DFT results

* a free-standing (100) film of 6 cation layers cut from polar orthorhombic (Pca21) HfO2, polar axis c, at +1.5% biaxial strain, bare: r2SCAN+rVV10 (remark: not checked against measurements; it may have no barrier to the lower form; only metastable) ratio of mid-film to bulk polar displacement along the bulk polar direction 84 %, magnitude of the cation off-centring relative to the anions, parallel to the surface, at the centre of the film 0.234 Å, absolute value of the out-of-plane polar displacement u$_{OOP}$ (cations relative to anions, slab centre) 0.000 Å
* slab model of the orthorhombic Pca21 ZrO$_{2}$ (101) surface (free-standing, 8 cation layers), polar axis c, with 2 H2O taken up on each face per 37 Å² cell: r2SCAN+rVV10 (remark: not checked against measurements; it may have no barrier to the lower form; only metastable) ratio of mid-film to bulk polar displacement along the bulk polar direction 55 %, magnitude of the cation off-centring relative to the anions, parallel to the surface, at the centre of the film 0.163 Å, mid-film polar displacement δ$_{z}$ (cations relative to anions, z toward the positive face) 0.064 Å
* slab model of the orthorhombic Pca21 Hf$_{0.5}$Zr$_{0.5}$O$_{2}$ (110) surface (free-standing, 8 cation layers), polar axis c, Hf and Zr in alternate planes, with 2 × (O replaced by 2 F) on each face per 37 Å² cell: r2SCAN+rVV10 (remark: not checked against measurements) ratio of mid-film to bulk polar displacement along the bulk polar direction 88 %, magnitude of the cation off-centring relative to the anions, parallel to the surface, at the centre of the film 0.254 Å, absolute value of the out-of-plane polar displacement u$_{OOP}$ (cations relative to anions, slab centre) 0.000 Å